Calculated properties

Formula & Space group & Theory & Bulk modulus K [GPa] \\
\hline
YZrNbB$_{6}$ & P6mm, hexagonal & r2SCAN & 230 \\
HfAs2Se2 & R-3m & r²SCAN+rVV10 & 31 \\
PaCoPb & F$\bar{4}$3m, cubic & r2SCAN & 127 \\
Na$_{6}$SrBi$_{2}$Mg$_{2}$HgO$_{12}$ & P2, monoclinic & r2SCAN & 85 \\
CdSnSe$_{3}$ & C222$_{1}$, orthorhombic & r²SCAN+rVV10 & 25 \\
ScWB$_{4}$ & Pbam, orthorhombic & r2SCAN & 239 \\
Th6AsS4 & C2/m & r2SCAN & 103 \\
Li2PtGe2 & R-3m & PBEsol & 91 \\
Li$_{2}$In$_{3}$Si$_{2}$Sb & Imm2, orthorhombic & r2SCAN & 50 \\
Nb$_{4}$RuGe$_{3}$ & I4/mcm, tetragonal & r2SCAN & 199 \\
InTiS$_{2}$ & P6$_{3}$/mmc, hexagonal & r2SCAN & 47 \\
In$_{6}$Sn$_{5}$ & I4/mmm, tetragonal & PBEsol & 51 \\
K2Ti3O7 & P21/m & r²SCAN+U & 98 \\
SrBi$_{3}$ & Pm$\bar{3}$m, cubic & r²SCAN+rVV10 & 48 \\
Hf$_{3}$O$_{2}$ & R$\bar{3}$c, rhombohedral & r2SCAN & 201 \\
Cs$_{3}$KGe & I$\bar{4}$3m, cubic & r2SCAN & 3 \\
Mg2VCO2 & I4/mmm & r2SCAN & 198 \\
Si2OS3 & P-31m & r2SCAN & 18 \\
MgB2S4 & Imma & r2SCAN & 55 \\
Ag$_{2}$Pb$_{2}$Te$_{2}$Se & R$\bar{3}$m, rhombohedral & r²SCAN+rVV10 & 52 \\
Rb$_{12}$Th$_{6}$Se$_{19}$ & P1, triclinic & r²SCAN+rVV10 & 29 \\
Li$_{7}$CN$_{2}$ & P4/mmm, tetragonal & r2SCAN & 16 \\
Li2LaScMg2Sb4 & No. 164 & r2SCAN & 48 \\
V$_{2}$Mn$_{5}$Co$_{2}$Al$_{3}$ & I4mm, tetragonal & r2SCAN & 112 \\